formula	symmetry	theory	remark	net magnetization [μB/atom]
CaB2O4	Aea2	DFT (PBE)	-	0.00
FeMnO₆Sr₂	Cc, #9	r2SCAN+U	-	0.00
PbRbSb	Imm2, #44	r2SCAN+rVV10	-	0.00
CGe₃Mn₅	P6₃/mcm, #193	DFT (PBE)	-	1.12
ClF₅V₂	Imm2, #44	r2SCAN meta-GGA	-	0.00
RuSm	Pm3̄m, #221	DFT (PBE)	4f moments left out	0.00
Ba₃CdHf₄O₁₂	I4/mmm, #139	HSE06 hybrid DFT	-	0.00
Fe₆Ge₂P	P6̄2m, #189	DFT (PBE)	-	1.29
beta-sodium gallate	-	DFT (PBE)	-	0.00
IrReV₆	Pm3̄, #200	r2SCAN meta-GGA	-	0.00
EuGa₂Ni	Cmcm, #63	r2SCAN meta-GGA	the magnetic order is undecided	1.77
CO₈Rb₃V	Cm, #8	r2SCAN+rVV10	-	0.00
CsCuSe₄	P2₁, #4	r2SCAN meta-GGA	-	0.00
F₆MgPb	R3, #146	r2SCAN+rVV10	-	0.00
AuLi₅O₄	C2/m, #12	r2SCAN meta-GGA	-	0.00
Cl₂F₄K₃Ti	P4/mmm, #123	r2SCAN+U	-	0.00
Cu₅Na₂S₅	P6̄m2, #187	r2SCAN meta-GGA	-	0.00
BaBiRbSeSnTe₄	Cmc2₁, #36	r2SCAN+rVV10	-	0.00
Al₂MgSe₄	Fd3̄m, #227	HSEsol	-	0.00
B₃Re₂	R3m, #160	r2SCAN meta-GGA	-	0.00
MnFeNi2	P4/mmm	r2SCAN meta-GGA	-	2.06
TiRuF6	R-3	r2SCAN+rVV10	-	0.00
CdNaRbTe₂	I4̄m2, #119	r2SCAN meta-GGA	-	0.00
BaRu5P3	Cmcm	DFT (PBE)	-	0.00
CrGeLiO₄	P4̄m2, #115	r2SCAN+U	-	0.00
Li2ReCl6	C2/m	r2SCAN+rVV10	-	0.00
Co₂Ge₃S₃	R3̄, #148	r2SCAN meta-GGA	-	0.00
N₂NaU	P6₃/mmc, #194	r2SCAN meta-GGA	-	0.00
FeZn	P4/mmm, #123	r2SCAN meta-GGA	-	1.26
MnNbO4	C2/m	r2SCAN+U	-	0.00
AgAuI₂	P4̄2m, #111	r2SCAN+rVV10	-	0.00
cobalt hydroxybromide	R3̄m, #166	DFT (PBE)	-	0.00